Calculated properties

r2SCAN meta-GGA gives a Ga atom (bonded to 4 O; 3.56 Å from the defect) at interstitial H (charge -1; as a hydroxyl; nearest metals Zn at 2.5 Å, Zn at 2.5 Å, Zn at 3.2 Å, Ga at 3.6 Å and In at 3.6 Å) in InGaZnO4 in a low-density amorphous state at 4.75 g/cm³ (remark: not checked against measurements; a learned potential made the glass; metals trap two of the electrons, and in HSE06 such forms are almost never as stable as charge +1; without the cell's charged background, about 0.2 eV higher per unit of positive charge; with the core hole its sign may differ) a Ga 1s XPS binding energy shift (initial-state approximation) referenced to the mean of all Ga sites in the defect-free film of -0.41 eV and a Ga 1s binding energy shift in the initial-state approximation, relative to the same atom without the defect of -0.12 eV.